DFT results

1. titanite-type CaGe₂O₅ (C2/c, No. 15), Bi atom occupying a Ca lattice site, 1-in-4 replacement: r2SCAN computed largest spacing between adjacent energy levels near the Fermi level 3.465 eV, computed occupied-unoccupied gap 0.000 eV
2. Ga3Al2BAs6 (C2), neutral Ga vacancy (site 2 of 3), 72-atom cell: HSE06 computed largest spacing between adjacent energy levels near the Fermi level 1.160 eV, computed occupied-unoccupied gap 0.000 eV
3. ordered PbS₀.₉Se₀.₁ (C2/m, No. 12), neutral vacancy on the S sublattice (site 1 of 5), 40-atom supercell: HSE06 computed largest spacing between adjacent energy levels near the Fermi level 0.360 eV, computed occupied-unoccupied gap 0.360 eV
4. ordered Ga₀.₃₇₅Al₀.₆₂₅As (Pm, No. 6), Si atom occupying an Al lattice site (site 2 of 5), 1-in-10 replacement: r2SCAN computed largest spacing between adjacent energy levels near the Fermi level 1.409 eV, computed occupied-unoccupied gap 0.000 eV
5. Zn8S3Se4Te (Pm): RS-DDH computed largest spacing between adjacent energy levels near the Fermi level 2.002 eV, computed occupied-unoccupied gap 2.002 eV
6. BiSb₅Se₆Te₃ (P1, No. 1), neutral vacancy on the Te sublattice (next to 1 Bi and 5 Sb), 30-atom supercell: r²SCAN+D4 computed largest spacing between adjacent energy levels near the Fermi level 0.623 eV, computed occupied-unoccupied gap 0.623 eV
7. anhydrite III (calcium sulphate) (P6₄22, No. 181), Ta atom occupying a S lattice site, 1-in-6 replacement: HSE06 computed largest spacing between adjacent energy levels near the Fermi level 6.062 eV, computed occupied-unoccupied gap 0.515 eV, total magnetization of the cell 1 μB, maximum local spin moment 0.240 μB
8. indium telluride (In₇Te₁₀) (R32, No. 155): M08-SO computed largest spacing between adjacent energy levels near the Fermi level 3.436 eV, computed occupied-unoccupied gap 3.436 eV